Computed values

When a free-standing 0.46 nm diameter [100] nanowire of cubic nickel monoaluminide in Pm$\bar{3}$m (modeled as a periodic Al$_2$Ni$_2$ cell of 4 atoms) is calculated with DFT-r2SCAN (remark: the relaxation wasn't fully converged; magnetic here, unlike the bulk, perhaps spuriously; its moments gain little, and may vanish with more k-points), the N(E$_F$) is 0.705 states/(eV atom). We ran rev-vdW-DF2//r2SCAN+rVV10 on the reaction In(CH3)3(g) + NH2* → NH(In(CH3)2)* + CH4(g) (exchange with a surface group; the two bonds swap partners) at a surface In atom on otherwise H-covered InN(0001) (H on three top atoms in four, a neighbouring In bears H, 1.30 nm² cell) (remark: not checked against measurements; a lower path may exist; the surface rearranged as it relaxed) and found that its barrier height referenced to the adsorbed state is 1.06 eV, its transition-state energy relative to the separated reactants is 0.60 eV, its energy barrier of the reverse surface reaction, from adsorbed products is 1.96 eV and its overall energy barrier including desorption (largest rise from any state to a later one) is 1.06 eV. When a nearest-neighbor B$_\text{C}$–V$_\text{C}$ pair in 4H-silicon carbide (4H polytype, charge 0, spin 1/2, on the quasi-cubic site of C and the quasi-cubic site of C, about C1 symmetry, nucleus: Si with 3 C at 1.87 to 1.92 Å, 3.21 Å from the atom with the most spin) is calculated with DFT-HSE06 (remark: the isotropic part lacks core polarization), the ²⁹Si principal hyperfine coupling constant (smallest in magnitude) is -156 MHz, the intermediate-magnitude principal value of the ²⁹Si hyperfine tensor is -158 MHz and the ²⁹Si principal hyperfine coupling constant of largest magnitude is -217 MHz. We ran HSE06 on r2SCAN geometries on a Zn atom (bonded to 4 O; 3.53 Å from the defect) at an O vacancy holding one H (charge +1; as H on metal; the missing O was bonded to 1 In, 2 Ga and 1 Zn; nearest metals Zn at 2.0 Å, Ga at 2.2 Å, In at 2.3 Å, Zn at 3.3 Å and Ga at 3.4 Å) in InGaZnO$_4$ in the amorphous phase (remark: such values missed their lab check; a learned potential made the glass; includes a lasting rearrangement of the glass) and found that its zinc-67 quadrupolar coupling C_Q is 25.2 MHz. When one Re atom on free-standing monolayer 1T-PtSe2 with one Se vacancy in the upper face is calculated with r2SCAN+rVV10 (remark: this method missed its lab check), the formation energy of the pass-through transition state, referenced to bulk Re is 4.44 eV. We ran PBE0-D3(BJ) on the gas-phase reaction PtMe2(PMe3)2 → PtMe(PMe3)2 + Me and found that its initial-state Pt-C bond length for the ligand that is lost is 2.095 Å, its summed Wiberg-Mayer bond order to the departing ligand is 0.57, its compliance-based force constant of the bond that breaks is 215 N/m, its atoms-in-molecules (AIM) charge on the leaving ligand in the reactant is -0.30 e and its vertical electronic dissociation energy (unrelaxed fragments) is 341 kJ/mol. We ran HSE06 ΔSCF on r2SCAN geometries on a nearest-neighbor Al$_\text{Zr}$–H$_\text{i}$ pair in monoclinic zirconia in P2$_1$/c (charge -2, atom: Al with 5 O at 1.86 to 2.04 Å, part of the defect) (remark: such values missed their lab check, which had only other elements) and found that its Al 2p BE shift referenced to the aluminum-on-zirconium defect with charge -1 is -0.50 eV. We ran CCSD(T)//ωB97X-D3(BJ) on the gas-phase ion-pair formation e⁻ + tmeda → CH3NCH2CH2N(CH3)2⁺ (rearranged) + CH3⁻ + e⁻ (parent molecule: tetramethylethylenediamine) (remark: not checked against measurements) and found that its 0 K thermochemical threshold energy is 8.00 eV. We ran transition-state theory on optB88-vdW//r2SCAN+rVV10 on the reaction O-H* + Ru(acac)3 → O-Ru(acac)2* + Hacac (Ru(acac)3 = tris(acetylacetonato)ruthenium) on β-Si$_3$N$_4$(0001) slab carrying 6.0 OH and 6.0 NH surface groups per nm² (1.50 nm² periodic slab, gas held at 10 Pa) (remark: r2SCAN+rVV10 missed its lab check on sticking probabilities; a lower, reacted state exists; the saddle covers only part of the step; the slab has a lower form) and found that its E$_a$(from adsorbed state, 250 °C) in the Arrhenius rate law is 0.99 eV, its log10 of the first-order rate constant for reaction of the adsorbed species, in s⁻¹, at 250 °C is 2.4, its log10(k$_{rev}$/s⁻¹) at 250 °C is 3.9 and its decadic logarithm of the reaction probability per incident molecule at 250 °C is -7.2. When the reaction H2* → 2 H* on Ir(111) precovered with 1.2 (MeCp) per nm² (slab cell with a surface area of 1.61 nm²) is calculated with harmonic transition-state theory on rev-vdW-DF2 (remark: this method missed its lab check on clean surfaces' barriers; a stray imaginary mode, so a lower structure may lie near; the saddle is mainly another motion than the bond's breaking), the log10 of the forward rate coefficient in s⁻¹ at 200 °C is 11.1, the log10 of the forward rate coefficient in s⁻¹ at 300 °C is 11.3, the log10 of the forward rate coefficient in s⁻¹ at 400 °C is 11.5, the log10 of the reverse rate constant in s⁻¹ at 300 °C, per site at unit coverages is 7.1 and the log10 of the unblocked reaction probability per gas-surface encounter at 300 °C (no blocking by the layer) is -0.8. When gaseous HfCl3(O2CH) (name: trichloro(formato)hafnium) is calculated with B2GP-PLYP-D3(BJ)//ωB97X-D3(BJ) (remark: not checked against measurements), the vertical ionisation energy (VIE) is 11.53 eV, the AIE is 10.60 eV, the vertical electron affinity (VEA) is 0.46 eV, the adiabatic electron affinity is 0.95 eV and the anion vertical electron detachment energy (VEDE) is 2.46 eV. We ran binary-encounter-Bethe (BEB) theory on Hartree-Fock orbitals with an ωB97M-V threshold on gaseous GaMe2(NSi2H6) (name: (disilylamido)dimethylgallium) (remark: not checked against measurements) and found that its maximum of the total ionization cross section σ$_{ion}$(E) for electron collisions is 18.6 Å² and its energy of the electron-impact ionisation cross-section maximum is 70 eV.